DFT results

Within DFT-PBEsol, the point defect In_Si (site 5 of 5) in Ge3Si5 in P1 (1 in 20) is found to have a substitution energy E_sub of 1.3 eV.
The point defect F_N (next to 3 Ti and 3 Zr) in HfZrTiN3 in P3m1 (1 in 12) was studied in PET-MAD-S 1.6 (machine-learned potential), where its substitution energy E_sub equals 0.1 eV.
Cr substituting for Mo in MoNbSe4 in P-6m2 (1 in 4) was studied in DFT-PBE (remark: doubtful: it includes the strain energy of another functional's geometry), where its substitution energy E_sub equals 0.9 eV.
The point defect S_Br in Mg3F2Br4 in I4/mmm (1 in 16) was studied in DFT-PBEsol, where its substitution energy E_sub equals 2.3 eV.
The point defect Ru_Co (next to 4 Co, 4 Mo and 4 Rh) in TiMoRh3Co3 in P4mm (1 in 12) was studied in PET-OMat-S (machine-learned potential), where its substitution energy E_sub equals 0.1 eV.
The point defect Si_Ge in GeC7 in P-43m (1 in 8) was studied in r2SCAN+rVV10 (remark: doubtful: it includes the strain energy of another functional's geometry), where its substitution energy E_sub equals -2.6 eV.
Within PET-OMAD-S (machine-learned potential), the point defect Cd_Ag in Heusler LiAg2Sn (1 in 16) is found to have a substitution energy E_sub of 0.2 eV.
The point defect Ga_Si (4-fold site) in spinel Si3N4 (1 in 12) was studied in DFT-PBE, where its substitution energy E_sub equals 3.1 eV.
C substituting for N (site 1 of 2) in Ti4N4SO in Cm (1 in 12) was studied in DFT-PBE, where its substitution energy E_sub equals 3.7 eV.
The point defect Ir_Nb in rhombohedral perovskite KNbO3 (1 in 9) was studied in DFT-PBEsol (remark: doubtful), where its substitution energy E_sub equals 7.7 eV.
Within vdW-DF-cx, the point defect Ga_Si in Cr3Si in Pm-3n (1 in 8) (remark: doubtful: it includes the strain energy of another functional's geometry) is found to have a substitution energy E_sub of 1.3 eV.
Cl substituting for Se in HfSSe in P3m1 (1 in 9) was studied in r2SCAN+D3(BJ), where its substitution energy E_sub equals -0.5 eV.